{"formula": "TiVGe2Si2", "sg": "C2, monoclinic", "xc": "DFT (PBEsol)", "average nearest-neighbor distance at the 14-coordinate V site [angstrom]": 2.819}
{"formula": "VTaGe2Si2", "sg": "C2, monoclinic", "xc": "DFT (PBEsol)", "average nearest-neighbor distance at the 14-coordinate V site [angstrom]": 2.849}